First-principles data

r2SCAN gives V_La⁰ (next to 4 Ge, 4 La, 8 Ni and 6 P) in La₂Ni₄GeP₃ (space group P4mm, tetragonal) (supercell of 30 atoms) a density of states N(E) averaged over approximately EF ± 0.4 eV of 0.598 states/eV per atom.